Simulation summary

crystal & case & functional & remark & change in the vacuum energy level from the adsorbate-free to the adsorbate-covered surface [eV] \\
\hline
Si(100)-2×1 surface saturated with H–Si–Si–OH dimers, all oriented the same way within a row & adsorbed product of the step O-H* + Sn(NMe2)4 → O-Sn(NMe2)3* + HNMe2, coverage 0.85 per nm² & r2SCAN on r2SCAN+rVV10 geometries & the surface is metastable, as it has a lower form; the product may have lower forms & -0.67 \\
pristine (10$\bar{1}$0)-oriented slab of wurtzite-phase ZnO & adsorbed product of the step AlMe2* → AlMe* + Me* (earlier: AlMe3 monomer dissociates at its bond to Me), coverage 0.75 per nm² & r2SCAN on r2SCAN+rVV10 geometries & the product may have lower forms & 0.26 \\
bare In0.5Ga0.5As(110) & intact adsorbed acetic acid, coverage 0.69 per nm² & r2SCAN on r2SCAN+rVV10 geometries & the alloy is an ordered stand-in & -0.51 \\
bare MgO(100) & adsorbed product of the step TiCl4 → TiCl3* + Cl*, coverage 0.71 per nm² & r2SCAN on r2SCAN+rVV10 geometries & the product may have lower forms & 1.92 \\
silanol-terminated SiO$_{2}$ (α-cristobalite, (101) face) with 4.9 single ≡Si–OH sites per nm² & intact adsorbed Sr(C5Me5)2, coverage 0.61 per nm² & r2SCAN on r2SCAN+rVV10 geometries & at best metastable, as a reacted form is lower & 0.22 \\
hydroxylated m-HfO$_{2}$($\bar{1}$11) with 2.3 terminal OH, 2.3 bridging OH and 2.3 H$_{2}$O per nm² & reacted SiCl4 (split into Cl3Si (on Hf and O) and Cl (with no bond to the surface)), coverage 0.76 per nm² & r2SCAN on r2SCAN+rVV10 geometries & other products may be lower & 1.33 \\